Simulation summary

When C on the Si site neighboring C on the Si site in 4H-SiC (4H polytype, charge +1, spin 1/2, on the quasi-cubic site of Si and the quasi-cubic site of Si, about C1 symmetry, nucleus: Si with 4 C at 1.88 to 1.92 Å, 4.29 Å from the atom with the most spin) is calculated with r²SCAN on HSE06 geometries (remark: the isotropic part lacks core polarization), the ²⁹Si Fermi contact term is -21.0 MHz and the ²⁹Si anisotropic hyperfine parameter b (with A∥ = a + 2b) is -2.83 MHz.
We ran r²SCAN on HSE06 geometries on a substitutional S impurity neighboring a substitutional N impurity in diamond cubic Si in Fd3̄m (charge 0, spin 1/2, about C3v symmetry, nucleus: Si with 1 S at 2.31 Å and 3 Si at 2.33 to 2.35 Å, with the most spin, mean of 3 alike) (remark: the cell is far too small for this state; sensitive to the k-mesh; the isotropic part lacks core polarization) and found that its ²⁹Si Fermi contact term is -21.2 MHz and its ²⁹Si anisotropic hyperfine parameter b (with A∥ = a + 2b) is -6.11 MHz.
We ran PBEsol on HSE06 geometries on a vacant Hf site neighboring a P atom occupying a Si lattice site in HfSiO₄ in I4₁/amd (charge 0, spin 1/2, about C1 symmetry, nucleus: Si with 4 O at 1.61 to 1.70 Å, 1.7 Å from the atom with the most spin) (remark: this charge is never the stable one; the isotropic part lacks core polarization) and found that its ²⁹Si Fermi contact term is 28.3 MHz and its ²⁹Si anisotropic hyperfine parameter b (with A∥ = a + 2b) is -0.66 MHz.
When a Bi atom occupying a Si lattice site in sinoite (Si₂N₂O) (charge 0, spin 1/2, about C1 symmetry, nucleus: Si with 1 O at 1.61 Å and 3 N at 1.68 to 1.75 Å, 4.83 Å from the atom with the most spin) is calculated with PBEsol on HSE06 geometries (remark: the isotropic part lacks core polarization), the ²⁹Si Fermi contact term is 4.30 MHz and the ²⁹Si anisotropic hyperfine parameter b (with A∥ = a + 2b) is -1.29 MHz.
We ran DD-PBE0 on HSE06 geometries on a Se atom occupying a N lattice site in β-Si₃N₄ in P6₃/m (charge +2, spin 1/2, on the N site with 3 Si at a mean 1.73 Å, about C3h symmetry, nucleus: Si with 3 N at 1.68 to 1.69 Å and 1 Se at 2.25 Å, 2.25 Å from the atom with the most spin, mean of 3 alike) (remark: the isotropic part lacks core polarization) and found that its ²⁹Si Fermi contact term is 9.16 MHz and its ²⁹Si anisotropic hyperfine parameter b (with A∥ = a + 2b) is 0.46 MHz.
We ran PBEsol on HSE06 geometries on interstitial vanadium (V, which isn't a vacancy) in zinc-blende SiGe in F-43m (an ordered alloy, charge 0, spin 1/2, about C3v symmetry, nucleus: Si with 4 Ge at 2.39 to 2.40 Å, 4.6 Å from the atom with the most spin, mean of 6 alike) (remark: the ground state is unsure; the isotropic part lacks core polarization) and found that its ²⁹Si Fermi contact term is 6.59 MHz and its ²⁹Si anisotropic hyperfine parameter b (with A∥ = a + 2b) is 0.21 MHz.
We ran DD-PBE0 on HSE06 geometries on Li in an interstitial position neighboring a C atom occupying a Si lattice site in low quartz (SiO₂) (charge 0, spin 1/2, about C1 symmetry, nucleus: Si with 4 O at 1.61 to 1.64 Å, 2.66 Å from the atom with the most spin) (remark: the isotropic part lacks core polarization) and found that its ²⁹Si Fermi contact term is -10.6 MHz and its ²⁹Si anisotropic hyperfine parameter b (with A∥ = a + 2b) is -1.80 MHz.
We ran r²SCAN on HSE06 geometries on a Si atom occupying a Zr lattice site neighboring a Hf atom occupying a Zr lattice site in m-ZrO₂ (charge -1, spin 1/2, about C1 symmetry, nucleus: Si with 3 O at 1.66 to 1.69 Å, part of the defect and with the most spin) (remark: the isotropic part lacks core polarization) and found that its ²⁹Si Fermi contact term is -1625 MHz and its ²⁹Si anisotropic hyperfine parameter b (with A∥ = a + 2b) is -59.7 MHz.
When a Si atom occupying an Al lattice site neighboring a C atom occupying an O lattice site in sapphire (Al₂O₃) (charge +2, spin 1/2, about C1 symmetry, nucleus: Si with 5 O at 1.78 to 1.92 Å and 1 C at 1.87 Å, part of the defect, 1.87 Å from the atom with the most spin) is calculated with PBEsol on HSE06 geometries (remark: the isotropic part lacks core polarization), the ²⁹Si Fermi contact term is 36.4 MHz and the ²⁹Si anisotropic hyperfine parameter b (with A∥ = a + 2b) is 0.47 MHz.
When Al on Si's site next to a vacancy of O in ZrSiO4 in I41/amd (charge +2, spin 1/2, about C1 symmetry, nucleus: Si with 4 O at 1.61 to 1.68 Å, 3.31 Å from the atom with the most spin) is calculated with DFT-HSE06 (remark: the isotropic part lacks core polarization), the ²⁹Si Fermi contact term is 1.19 MHz and the ²⁹Si anisotropic hyperfine parameter b (with A∥ = a + 2b) is -0.41 MHz.
We ran DD-PBE0 on HSE06 geometries on a vacant N site neighboring a Si atom occupying an Al lattice site in 2H-AlN (charge -3, spin 1/2, about Cs symmetry, nucleus: Si with 3 Al at 2.32 to 2.35 Å and 2 N at 2.65 to 2.66 Å, part of the defect and with the most spin) (remark: the isotropic part lacks core polarization) and found that its ²⁹Si Fermi contact term is -901 MHz and its ²⁹Si anisotropic hyperfine parameter b (with A∥ = a + 2b) is -30.0 MHz.
When N on O's site next to Si on La's site in hexagonal La2O3 in P-3m1 (charge -1, spin 1/2, on the O site with 4 La at a mean 2.39 Å, about C1 symmetry, nucleus: Si with 3 O at 1.67 to 1.71 Å, 1 N at 1.70 Å and 1 La at 3.16 Å, part of the defect, 3.92 Å from the atom with the most spin) is calculated with DD-PBE0 on HSE06 geometries (remark: this charge is never the stable one; the cell is far too small for this state; the isotropic part lacks core polarization), the ²⁹Si Fermi contact term is -15.3 MHz and the ²⁹Si anisotropic hyperfine parameter b (with A∥ = a + 2b) is -0.42 MHz.